RPBE//r2SCAN+rVV10 gives the etch step (*O)2SiF(OH) + HF(g) + NH3(g) → (*O)2SiF2 + H2O(g) + NH3(g) (HF replacing OH, with NH3 as the proton's relay) on α-quartz SiO2(0001) surface with 9.7 geminal OH groups per nm² (supercell cross-section 1.44 nm²) (remark: not checked against measurements; a proton is already shared or passed in the adsorbed state) a coadsorption energy E_coads of both reactant molecules (negative = bound) of -0.68 eV.
HSE06-D3(BJ)//r2SCAN+rVV10 gives the etch step (*Ge)2(*GeH)Ge(SH) + H2O(g) + H2O(g) → (*Ge)2(*GeH)Ge(OH) + H2O(g) + H2S(g) (H2O replacing SH, with a second H2O as the proton's relay) on Ge(100)-(2×1):H,SH in which every dimer carries one SH and one H and every SH sits on the same side of the row (initial geometry of the site Ge: Ge–S 2.26 Å, Ge–Ge 2.45, 2.46 and 2.50 Å, 1.28 nm² in-plane cell) (remark: not checked against measurements) a coadsorption energy of the two molecules before reaction (negative = bound) of -0.96 eV, an energy of reaction between the separated reactants and the separated products of 0.63 eV, a ΔE (separated reactants → separated products, best site) of 0.57 eV, a reaction energy to the adsorbed products, referenced to the separated reactants, excluding desorption of 0.28 eV and a total desorption energy of both gaseous products of 0.35 eV.
r2SCAN+rVV10 predicts that the etch step (*N)2(*NH)SiF + HF(g) + MeOH(g) → (*N)2SiF2···*NH2 + CH3OH(g) (HF adding across the Si-N back bond (to *NH), with MeOH as the proton's relay) on NH2/NH-terminated β-Si3N4(0001) (6.0 NH2/nm², 6.0 NH/nm²) (supercell cross-section 1.50 nm²) (remark: not checked against measurements) has a coadsorption energy E_coads of both reactant molecules (negative = bound) of -1.55 eV, a net energy change from isolated reactants to isolated products of 0.08 eV, an E(adsorbed products) − E(separated reactants) of -0.61 eV and a desorption energy E_des of the volatile product of 0.69 eV.